First-principles data

Compound & Space group & Theory & Result \\
\hline
rhombohedral Cs$_3$K$_2$LiSb$_2$ & #166 & HSE & theoretical direct band gap 1.736 eV \\
monoclinic Te$_4$Sb$_3$AsI$_4$ & #8 & SevenNet-l3i5+D3(BJ) (machine-learned potential) & bulk modulus B 20 GPa \\